{"compound": "β-Ga2O3", "system": "(Ge_Ga + In_Ga) complex, charge state +1, at two Ga sites coordinated by 4 O at 1.84–1.87 Å and 6 O at 1.94–2.07 Å, respectively", "method": "r2SCAN", "remark": "such values missed their lab check, which had only other elements", "Ga 2p binding energy shift from the defect-free crystal in the initial-state approximation, for one atom 2.8 Å from the defect centre (lower value of 2 site types at this distance) [eV]": 0.40, "initial-state Ga 2p core-level shift (CLS, binding-energy scale) from pristine bulk for one atom in the shell 2.8 Å from the defect center, higher in value of the shell's 2 site classes [eV]": 0.51, "Ga 2p EB(defective) − EB(pristine) in the initial-state picture for an atom 3.7 Å from the defect centre [eV]": 0.49, "Ga 2p EB(defective) − EB(pristine) in the initial-state picture for an atom 4.1 Å from the defect centre [eV]": 0.50, "Ga 2p EB(defective) − EB(pristine) in the initial-state picture for an atom 4.2 Å from the defect centre [eV]": 0.19, "Ga 2p EB(defective) − EB(pristine) in the initial-state picture for an atom 4.7 Å from the defect centre [eV]": 0.23}
{"compound": "CuAu-type In0.5Ga0.5As", "system": "(Be_Ga + H_i) complex, alternating In and Ga (001) planes (real alloy largely random), charge state 0", "method": "r2SCAN", "remark": "such values missed their lab check, which had only other elements; one k-point can split like atoms by about 0.3 eV", "Ga 2p EB(defective) − EB(pristine) in the initial-state picture for an atom 3.9 Å from the defect centre [eV]": -0.04, "average change in indium 3d binding energy from its perfect-crystal value for 2 atoms 4.0 Å from the defect center (initial-state approximation) [eV]": 0.05, "Ga 2p EB(defective) − EB(pristine) in the initial-state picture for an atom 4.1 Å from the defect centre [eV]": 0.03, "In 3d EB(defective) − EB(pristine) in the initial-state picture for an atom 4.2 Å from the defect centre [eV]": 0.01, "average change in indium 3d binding energy from its perfect-crystal value for 2 atoms 4.5 Å from the defect center (initial-state approximation) [eV]": -0.03, "Ga 2p EB(defective) − EB(pristine) in the initial-state picture for an atom 4.5 Å from the defect centre [eV]": -0.08}
{"compound": "GaAs (gallium arsenide)", "system": "(B_Ga + Mg_Ga) complex, defect charge of -1", "method": "r2SCAN", "remark": "such values missed their lab check, which had only other elements; one k-point can split like atoms by about 0.3 eV", "Ga 2p EB(defective) − EB(pristine) in the initial-state picture for an atom 5.9 Å from the defect centre [eV]": -0.15}
{"compound": "wurtzite GaN", "space_group": "P63mc", "system": "F on N's site next to Mg on Ga's site, charge -1", "method": "r2SCAN", "remark": "such values missed their lab check, which had only other elements", "Ga 2p EB(defective) − EB(pristine) in the initial-state picture for an atom 3.6 Å from the defect centre [eV]": -0.26, "Ga 2p EB(defective) − EB(pristine) in the initial-state picture for an atom 4.1 Å from the defect centre [eV]": -0.55, "Ga 2p EB(defective) − EB(pristine) in the initial-state picture for an atom 4.2 Å from the defect centre [eV]": -0.41}